DFT results

With rev-vdW-DF2//r²SCAN+rVV10, we obtain for the reaction Si-H* + ZrCp(NMe2)3 → Si-Zr(C5H5)(NMe2)2* + HNMe2 (ligand exchange on a hydrogen-ended surface) on 2×1-reconstructed Si(100) with each dimer atom terminated by one H (1.18 nm² surface cell) (remark: not checked against measurements) a ΔE_ads before reaction (negative if bound) of -0.65 eV, a net reaction energy including product desorption, from separated reactants to separated products of -0.22 eV, a reaction energy from separated reactants to adsorbed products, before desorption of -0.55 eV and a desorption energy E_des (gaseous product) of 0.32 eV.